HSE run on ordered Rb0.5Li0.5AgBr2 (space group I222, orthorhombic) finished: calculated maximum gap around the Fermi energy = 3.015 eV, calculated HOMO-LUMO energy gap ΔE_HL = 3.015 eV
r²SCAN run on AgCu2GaTe4 (space group Amm2) finished: V/N = 27.5 Å3/atom
N12-SX run on AlGaP2Te4Se4 (space group P1) finished: effective mass of electrons = 0.63 m_e
PET-OMAD-S (machine-learned potential) run on Ba3ZrRu2O9 (space group P63/mmc), neutral Ba vacancy (site 1 of 2), 30-atom cell, from the pure elements finished: formation energy E_f = 5.66 eV
HSE run on ordered Sn0.5GeSi1.5N4 (space group R3m, rhombohedral), neutral point defect V_Si, 28-atom cell finished: calculated maximum gap around the Fermi energy = 2.425 eV, calculated HOMO-LUMO energy gap ΔE_HL = 0.000 eV
r²SCAN run on ordered Ge0.6Si0.4 (space group Imm2, orthorhombic), point defect Sn_Si (site 2 of 4), 1 in 20 finished: substitution energy E_sub = 0.32 eV
MACE-MPA-0 (machine-learned potential) run on KZnAsO4 (space group C2) finished: V/N = 18.0 Å3/atom
vdW-DF-C09 run on indium aluminum gallium phosphide In3AlGa2P6 (space group Cm, monoclinic) (remark: doubtful: it includes the strain energy of another functional's geometry) finished: formation enthalpy = -0.29 eV atom⁻¹
r2SCAN+rVV10 run on Ta4ZnC2P (space group P-6m2, hexagonal), point defect In_Zn, 1 in 4 finished: density of states within about 0.4 eV of the Fermi energy = 0.318 states/eV per atom
GGA-PBEsol run on intermetallic Ti6TaCo5 (space group Immm, orthorhombic), neutral point defect V_Ti (next to 7 Co, 1 Ta and 6 Ti), 24-atom cell finished: mean outward NN displacement Δr around the defect = -0.008 Å, maximum displacement of a host atom from its unrelaxed position = 0.355 Å
PET-OMat-S (machine-learned potential) run on YNi4Si (space group Cmmm) finished: V/N = 13.6 Å3/atom
PET-OMat-S (machine-learned potential) run on sodium cadmium tin sulfide Na2CdSnS4 (space group I-4, tetragonal), (100) slab, 16.1 Å film finished: surface formation energy = 0.33 J/m2
r²SCAN run on intermetallic VPd11 (010) surface (space group Cmmm, orthorhombic), 5.8 Å film finished: density of states within about 0.2 eV of the Fermi energy = 1.218 states/eV per atom
r2SCAN+rVV10 run on Ti3MoCo2Si3 (space group Amm2), (010) surface, 16.1 Å film finished: density of states within about 0.2 eV of the Fermi energy = 0.660 states/eV per atom
r²SCAN run on intermetallic CaCd2 (space group P63/mmc, hexagonal), point defect Na_Ca, 1 in 12 finished: substitution energy E_sub = 0.67 eV
r²SCAN run on manganese mononitride (space group I4/m, tetragonal) finished: a = 7.486 Å, lattice parameter c = 3.014 Å, crystallographic density D_x = 5.423 g cm⁻³, average nearest-neighbor distance = 1.804 Å, minimum distance between any two atoms = 1.804 Å
mBEEF run on intermetallic TiFe6Sn6 (space group P6/mmm, hexagonal), point defect Sb_Sn (site 1 of 3), 1 in 18 (remark: not the ground state; doubtful: it includes the strain energy of another functional's geometry) finished: substitution energy E_sub = 0.11 eV
r2SCAN+rVV10+SOC run on Ge4Si9C (space group Cm, monoclinic) finished: density of states within about 0.4 eV of the Fermi energy = 0.051 states/eV per atom
HSE run on ordered Rb0.5Na2.5As (010) surface (space group Immm, orthorhombic), 13.4 Å film finished: average nearest-neighbor distance = 2.997 Å, film thickness measured between the outermost atomic centers = 11.90 Å, minimum distance between any two atoms = 2.828 Å
r2SCAN+rVV10 run on lithium lanthanum rhenium oxide LiLa2ReO6 (space group P21/c, monoclinic), (010) slab, 8.5 Å film (remark: doubtful: differences from other cells or methods may come from unequal k-meshes, smearings or other settings) finished: maximum spin magnetic moment on a single atom = 1.050 Bohr magnetons
GGA-PBEsol run on YbNi2P2 (space group Fmmm) (remark: doubtful: it relaxed to a cell whose proportions differ from the given one's by over 8%) finished: elastic constant C33 = 264.7 GPa, elastic constant C44 = 100.5 GPa, isotropic Poisson ratio (VRH) = 0.264, longitudinal sound speed in the polycrystalline material = 5.501 km s⁻¹, transverse wave speed c_T in a polycrystalline solid = 3.117 km s⁻¹, Debye temperature from elastic wave velocities = 434.2 K
GGA-PBEsol run on CsICl6 (space group R-3m, rhombohedral), neutral point defect V_I, 32-atom cell, from the pure elements (remark: doubtful: the cell's symmetry or starting geometry may have kept it from a lower structure) finished: formation energy E_f = 5.54 eV
r²SCAN run on intermetallic Fe3PtNi3 (space group I4mm, tetragonal) finished: density of states within about 0.2 eV of the Fermi energy = 0.853 states/eV per atom, electron spin polarization in an energy window around E_F = -65.06 %, maximum spin magnetic moment on a single atom = 3.172 Bohr magnetons
r²SCAN run on Ca4In2Ga2PN3 (space group I4mm, tetragonal) (remark: doubtful) finished: density of states within about 0.4 eV of the Fermi energy = 0.157 states/eV per atom
HSE run on ordered Mg0.5Zn0.5La (110) surface (space group Fm-3m, cubic), 10.7 Å film finished: density of states within about 0.2 eV of the Fermi energy = 0.780 states/eV per atom
HSE run on intermetallic Ba2Au3AgGa4 (space group P-4m2, tetragonal), neutral point defect V_Ba, 30-atom cell finished: density of states within about 0.4 eV of the Fermi energy = 0.446 states/eV per atom
r²SCAN run on ordered Mg0.25Cd0.75Se (space group P3m1, trigonal), neutral point defect V_Cd (site 3 of 3), 32-atom cell finished: mean outward NN displacement Δr around the defect = -0.141 Å, maximum displacement of a host atom from its unrelaxed position = 0.267 Å
r²SCAN run on intermetallic TaW4Mo (space group P-3m1, trigonal), neutral point defect Ta_W (next to 3 Mo and 5 W), 36-atom cell, from the pure elements (remark: doubtful) finished: formation energy E_f = -0.39 eV
revTPSS run on ordered Ga0.8Al0.2As0.6Sb0.4 (11-20) surface (space group R3m, rhombohedral), 8.3 Å film finished: electron affinity χ = 4.01 eV
SevenNet-0 (machine-learned potential) run on Pb3SSe2 (space group P-1), P substituting for Se (site 1 of 2), 1 in 8 finished: substitution energy E_sub = 1.43 eV
r²SCAN run on Cs3ClBr2 (space group P-3m1) finished: effective mass of electrons = 0.40 m_e
r²SCAN run on Hf2CoAl3 (space group P63/mmc), neutral Hf vacancy, 36-atom cell, from the pure elements (remark: doubtful) finished: formation energy E_f = 3.01 eV